DFT results

hcp copper in P6₃/mmc by rSCAN (remark: doubtful: it includes the strain energy of another functional's geometry) -> E − E_fcc 6.81 meV/atom